H2AsPZrO6 [P3m1]
functional: MACE-MPA-0+D3(BJ) (machine-learned potential)
remark: doubtful: the cell and its end members may not have kept one structure
H2P2ZrO6–H2As2ZrO6 mixing energy (P-3m1 endmembers as reference): 3.430 meV/atom